rhombohedral Ni3Zn3Ge (space group R-3m) | r²SCAN+rVV10 (remark: doubtful) | near-Fermi-level density of states (DOS, window half-width ≈ 0.2 eV): 0.471 states/eV per atom